First-principles data

Calculations on CsRhAgAs (P4/nmm) with DFT-PBE yield a magnetization M of 0.0 μB/atom.
With r²SCAN+rVV10, we obtain for Y2CuInSe4 (Cmcm) a magnetization M of 0.0 μB/atom.